{"formula": "GaP", "case": "Ru_Ga, charge -1, spin 1, about C3v symmetry, nucleus: Ga with 4 P at 2.34 to 2.37 Å, 3.85 Å from the atom with the most spin, mean of 6 alike", "xc": "DD-PBE0 on HSE06 geometries", "remark": "the ground state is unsure", "Voronoi spin population of the atom [electrons]": 0.030}
{"formula": "non-crystalline In-Zn oxide of metal composition In:Zn = 1:3", "case": "O atom (bonded to 1 In and 3 Zn; 3.22 Å from the defect) at interstitial H (charge -1; as a hydroxyl; nearest metals Zn at 2.2 Å, Zn at 2.4 Å, Zn at 2.5 Å, Zn at 2.5 Å and Zn at 2.6 Å)", "xc": "DFT (r2SCAN)", "remark": "such values missed their lab check; a learned potential made the glass; it may ionize in a larger cell; metals trap two of the electrons, and in HSE06 such forms are almost never as stable as charge +1", "¹⁷O QCC (C_Q) [MHz]": -1.61, "asymmetry parameter η of the electric field gradient tensor": 0.53}
{"formula": "AlN (0001) surface, H-covered", "case": "neutral Sb atom on N's site, H on three of every four top atoms, 1.00 nm² cell", "xc": "r2SCAN+rVV10", "remark": "charges from the smooth valence density", "Bader charge of the Sb atom (in the sixth atomic layer) [e]": -2.10}
{"formula": "amorphous InGaZnO_x (In/Ga/Zn molar ratio 2/3/1)", "case": "O atom (bonded to 1 In and 2 Ga; 3.92 Å from the defect) at an O vacancy with one H 2.9 Å away (charge -1; as H on metal; the missing O was bonded to 2 In and 2 Ga; the metals nearest to the vacant site are Zn at 0.9 Å, In at 2.2 Å, In at 2.4 Å, Ga at 2.6 Å and Zn at 3.4 Å)", "xc": "HSE06 on r2SCAN geometries", "remark": "such values missed their lab check; a learned potential made the glass; metals trap two of the electrons, and in HSE06 such forms are almost never as stable as charge +1", "¹⁷O QCC (C_Q) [MHz]": 4.73}
{"formula": "amorphous In-Ga-Zn oxide (In:Ga:Zn = 1:2:1)", "case": "O atom (bonded to 2 Ga and 1 Zn; 3.06 Å from the defect) at an O vacancy (charge 0; the missing O was bonded to 2 Ga and 1 Zn; nearest metals Zn at 1.6 Å, Ga at 1.7 Å, Ga at 2.3 Å, Ga at 2.8 Å and Zn at 3.7 Å)", "xc": "DFT (r2SCAN)", "remark": "not checked against measurements; a learned potential made the glass; with the core hole its sign may differ", "initial-state O 1s core-level binding energy shift relative to the O average in the defect-free film [eV]": -0.23, "defect-induced initial-state shift in the O 1s binding energy of the same atom [eV]": -0.03}
{"formula": "non-crystalline In-Ga oxide of metal composition In:Ga = 2:1", "case": "O atom (neighbours Ga at 1.91 Å (which has 5 O), In at 2.06 Å (6 O), In at 2.14 Å (6 O)), pristine, quenched model 7, 1 eV broadening, energies calibrated against the measured ZnO peak", "xc": "LAK with a full core hole on r2SCAN geometries", "remark": "such values missed their lab check; a learned potential made the glass", "rising-edge energy at 0.25 Mb in the O K-edge absorption spectrum [eV]": 531.76, "centroid energy of the O K-edge absorption spectrum between 528 and 548 eV [eV]": 538.43, "X-ray absorption peak energy Ep (O K edge, 1st of 3 peaks) [eV]": 533.8, "O K-edge XAS peak position (peak 2 of 3) [eV]": 538.6, "energy of the 3rd of 3 peaks in the O K-edge XAS spectrum [eV]": 540.2}
{"formula": "Bi atom occupying an Ta site in amorphous TaB2", "case": "average over sites", "xc": "DFT (r2SCAN)", "remark": "not checked against measurements; a learned potential made the glass; some hops differ from the host atom's; sites were chosen for an easy hop of the host's atom", "Eb(solute–V_Ta), neighbouring pair, positive for attraction [eV]": 0.82}
{"formula": "the gas-phase protolysis WOF3I + HI → WOF2I2 + HF", "xc": "ωB97X-D3(BJ)", "W–I internuclear separation for the new bond in the first-listed product [Å]": 2.62, "Mayer bond order between the newly bonded W and I atoms in the first product": 1.09, "partial atomic charge (Hirshfeld) on W in product 1 [e]": 0.71, "length of the new hydrogen–fluorine bond in the second reaction product [Å]": 0.93, "Mayer's bond order for the new hydrogen-fluorine bond in the second-listed product": 0.97}
{"formula": "the aqueous cleavage of the Si-O bond of Si(C6H5)(OH)2-OSiH3 (a cluster model of a low-k film or a silane's monolayer) by H3PO4", "case": "3 further explicit waters, etchant at 1 mol/L, associative path", "xc": "ωB97M-V/C-PCM//B3LYP-D4", "remark": "this method missed its lab check", "reactant-complex free energy at 25 °C, referenced to the free reactants [kJ mol⁻¹]": 15.9, "free-energy difference at 25 °C (first intermediate, an adduct, minus separated reactants) [kJ mol⁻¹]": 46.7, "relative Gibbs energy of TS2 (hydrogen transfer, 25 °C, separated reactants as zero) [kJ mol⁻¹]": 71.5, "Gibbs free energy change from the separated reactants to the second intermediate, an adduct, at 25 °C [kJ mol⁻¹]": 58.9, "free energy at 25 °C of the third activated complex (cleavage of the Si-O bond) with the separated reactants taken as zero [kJ mol⁻¹]": 67.4, "ΔG of the product complex vs. separated reactants (25 °C) [kJ mol⁻¹]": 17.3}
{"formula": "reaction Ti(N(CH3)2)3Cp(g) + 11 AlH(CH3)2(g) → TiAl(s) + 10 Al(CH3)3(g) + 3 HCN(g) + 7/2 H2(g)", "xc": "CCSD(T) with measured sublimation enthalpies and rev-vdW-DF2's formation energy of the solid", "reaction enthalpy at 298 K [eV]": -1.48}
{"formula": "o-HfO2", "sg": "Pca21", "case": "N_O, at the O site with 4 Hf neighbors (average distance 2.18 Å), spin moment 0 μB in the +7 charge state and 1 μB in the +6 charge state", "xc": "DD-r2SCAN", "remark": "it has rearranged away from the named sites; one charge is never the lowest (negative U); an unsure charge correction; a lower structure may be missing", "generalized coordinate change ΔQ, charge states +7/+6 [amu^½ Å]": 7.58, "maximum ionic displacement between the +7 and +6 charge states [Å]": 0.81}
{"formula": "slab of Pca2_1 Hf0.5Zr0.5O2(111) in contact on both sides with the (111) surface of short-circuited rhodium electrodes", "case": "single-domain ordered-alloy film of 10 cation layers, abrupt interfaces, fcc-Rh coherently strained to the film, cubic fluorite as the polarization reference", "xc": "TASK on r2SCAN+rVV10 geometries", "remark": "the same calculation in HSE06 missed its lab check", "electron Schottky barrier height with polarization pointing away from the interface [eV]": 2.47, "conduction-band offset from the electrode Fermi level (P toward the interface) [eV]": 2.58, "p-type Schottky barrier with polarisation pointing away from the interface [eV]": 2.86, "Schottky barrier for holes ΦBp (P toward the contact) [eV]": 2.75}